Simulation summary

Au2Zn2Bi (space group I4/mmm) | r2SCAN | resistivity times mean free path along worst axis 15.6 ×10⁻¹⁶ Ω m²
CaTa4Se8 (space group R-3m) | r2SCAN | resistivity times mean free path along worst axis 123 ×10⁻¹⁶ Ω m²
Ru4CuGa5 (space group P4/mmm) | r2SCAN | resistivity times mean free path along worst axis 24.6 ×10⁻¹⁶ Ω m² | spin polarisation of current 0.0 %
ScPd4Zn3 (space group R-3m) | r2SCAN | resistivity times mean free path along worst axis 12.4 ×10⁻¹⁶ Ω m²
LaTa2Ir2 (space group I4/mmm) | r2SCAN | resistivity times mean free path along worst axis 21.2 ×10⁻¹⁶ Ω m²
Hf3Sb (space group I-4) | r2SCAN | resistivity times mean free path along worst axis 63.6 ×10⁻¹⁶ Ω m²
Hf2ZrN (space group Pnna) | r2SCAN | resistivity times mean free path along worst axis 72.3 ×10⁻¹⁶ Ω m²
Hf4Zr2In3N3 (space group C2/c) | r2SCAN | resistivity times mean free path along worst axis 20.4 ×10⁻¹⁶ Ω m²
Cu5In (space group C2/m) | r2SCAN | resistivity times mean free path along worst axis 8.22 ×10⁻¹⁶ Ω m²
Zr3Ni2RhAl3 (space group P-62m) | r2SCAN | resistivity times mean free path along worst axis 38.9 ×10⁻¹⁶ Ω m²
Ra2CaPaO6 (space group C2/m) | r2SCAN | resistivity times mean free path along worst axis 52.1 ×10⁻¹⁶ Ω m² | spin polarisation of current -100 %
HoPt2Si (space group Pnma) | r2SCAN | resistivity times mean free path along worst axis 36.2 ×10⁻¹⁶ Ω m²